Calculated properties

*N2H4 → *NH2NH + *H on Mo(110) predosed with fluorine to 7.1 atoms nm⁻², 1.12 nm² cell by rev-vdW-DF2 (remark: not checked against measurements; the layer rearranges into a higher form than its reference, and a lower one may exist) -> reaction energy (each species adsorbed separately) -0.63 eV